Simulation summary

* amorphous 1:1:2 indium-gallium-zinc oxide, O atom (neighbours Ga at 1.87 Å (which has 4 O), Zn at 1.94 Å (4 O), In at 2.07 Å (3 O); 3.43 Å from the defect) at an O vacancy (charge +1; the missing O was bonded to 1 In, 1 Ga and 2 Zn; nearest metals In at 1.6 Å, Zn at 2.3 Å, Zn at 2.5 Å, Ga at 2.7 Å and Zn at 3.5 Å): DFT-r2SCAN (remark: a learned potential made the glass; this form is never the stable one in HSE06) atomic s spin population ρ$_s$ in the PAW sphere 0.003 electrons, atomic p spin population (PAW sphere) 0.061 electrons
* amorphous InGaZnO4 (cooled at 270 K/ps), H atom (neighbours Ga at 1.79 Å (which has 5 O), In at 1.97 Å (5 O); nearest O at 2.45 and 2.56 Å) at an O vacancy holding one H (charge 0; as H on metal; the missing O was bonded to 2 In and 1 Ga; nearest metals In at 2.0 Å, Zn at 2.2 Å, Zn at 2.6 Å, Zn at 2.7 Å and Ga at 2.9 Å): DFT-r2SCAN (remark: a learned potential made the glass; it may ionize in a larger cell) atomic s spin population ρ$_s$ in the PAW sphere 0.008 electrons
* amorphous oxide of Ga and Zn in the atomic ratio 5:1, Ga atom (neighbours O at 1.85, 1.87, 1.91 and 1.94 Å; nearest metal Ga at 2.66 Å; 2.3 Å from the defect) at an O vacancy holding one H (charge 0; as H on metal; the missing O was bonded to 2 Ga and 2 Zn; nearest metals Zn at 1.8 Å, Ga at 1.9 Å, Zn at 2.2 Å, Ga at 2.3 Å and Ga at 3.2 Å): LAK on r²SCAN geometries (remark: a learned potential made the glass; this form is never the stable one in HSE06) atomic s spin population ρ$_s$ in the PAW sphere 0.022 electrons, atomic p spin population (PAW sphere) 0.055 electrons, d-orbital spin population in the atom's PAW sphere 0.023 electrons
* amorphous Ga-Zn oxide (Ga:Zn = 1:2), O atom (neighbours Ga at 1.85 Å (which has 3 O), Ga at 1.85 Å (4 O), Zn at 2.02 Å (4 O); 5.17 Å from the defect) at an O vacancy holding one H (charge 0; as H on metal; the missing O was bonded to 2 Ga and 2 Zn; nearest metals Ga at 1.8 Å, Zn at 2.6 Å, Zn at 2.8 Å, Zn at 3.3 Å and Ga at 3.4 Å): LAK on r²SCAN geometries (remark: a learned potential made the glass; this form is never the stable one in HSE06) atomic s spin population ρ$_s$ in the PAW sphere 0.004 electrons, atomic p spin population (PAW sphere) 0.060 electrons